Computed values

Compound  System  Functional  Remark  Result
a-InGaZnO4 obtained at a quenching rate of 270 K ps⁻¹  O atom (bonded to 1 In and 3 Zn at 2.05 to 2.11 Å), pristine, quenched model 7  r2SCAN with semicore states  such values missed their lab check; a learned potential made the glass  quadrupole coupling C_Q of ¹⁷O -3.89 MHz
otherwise H-covered Si(001)-2×1  band of the Sb-H stretch of SbH2 bonded to Ge (2 modes per cell) at the reacting site after the step SbH3(g) → SbH2* + H* (at the two atoms of one dimer (bare Ge and bare Ge)), 2.4 nm² cell  r2SCAN+rVV10  not checked against measurements; this method's intensities are noisy on Si and Ge, and weak ones by twofold or more; the product may have lower forms  infrared intensity (per cell, field normal to the surface) 11 km/mol
(Mg, Ti)-codoped w-AlN with Mg on 8.33% and Ti on 8.33% of cation sites  (0001) film, biaxial strain ε = 0%, one quasi-random cation arrangement in an Al40Mg4Ti4N48 cell  r2SCAN+rVV10  -  density 3.306 g/cm³; effective polar phonon frequency (perpendicular to c) 650 cm-1; effective polar phonon frequency (along c) 567 cm-1
HF adsorbed on bare β-Si3N4(10-10)  coverage 0.76 per nm², intact  r2SCAN+rVV10  at best metastable, as a reacted form is lower in r2SCAN+rVV10  net Bader charge on the adsorbate -0.01 e; vacuum level shift on adsorption -0.49 eV